First-principles data

Task: estimate the DFT (r2SCAN) result for a Zr atom occupying a Hf lattice site paired with interstitial N (Zr(Hf)–N(i)) in monoclinic hafnium(IV) oxide (P21/c) (defect charge -1, O site with CN = 3, host d(O–Hf) = 2.04–2.14 Å).
Answer: Bader charge of O (one atom 3.7 Å from the defect's centre) -1.29 e, Bader charge of O (one atom 3.9 Å from the defect's centre) -1.29 e, Bader charge of O (one atom 4.2 Å from the defect's centre) -1.36 e and Bader charge of Hf (one atom 4.3 Å from the defect's centre) 2.64 e

Task: estimate the DFT (r2SCAN) result for an oxygen divacancy (VO–VO) in rhombohedral lanthanum aluminium oxide (q = 0) (remark: the vacancy's electrons may be shared out unevenly).
Answer: Bader charge of O (one atom 3.1 Å from the defect's centre) -1.57 e, Bader charge of Al (one atom 3.1 Å from the defect's centre) 2.20 e, Bader charge of La (mean over 2 atoms 3.5 Å from the defect's centre) 2.04 e, Bader charge of O (one atom 3.6 Å from the defect's centre) -1.58 e, Bader charge of La (mean over 2 atoms 3.6 Å from the defect's centre) 2.07 e and Bader charge of O (one atom 3.7 Å from the defect's centre) -1.58 e

Task: estimate the DFT (r2SCAN) result for a Ca atom occupying a Zr lattice site paired with a vacancy on the O sublattice (CaZr–VO) in baddeleyite (zirconium(IV) oxide) (defect charge -2, O site with CN = 3, host d(O–Zr) = 2.05–2.16 Å) (remark: the vacancy's electrons may be shared out unevenly).
Answer: Bader charge of O (one atom 2.3 Å from the defect's centre) -1.38 e, Bader charge of O (mean over 2 atoms 2.4 Å from the defect's centre) -1.31 e, Bader charge of Zr (one atom 2.7 Å from the defect's centre) 2.15 e, Bader charge of O (one atom 2.7 Å from the defect's centre) -1.36 e, Bader charge of O (one atom 2.9 Å from the defect's centre) -1.35 e and Bader charge of Zr (one atom 2.9 Å from the defect's centre) 2.07 e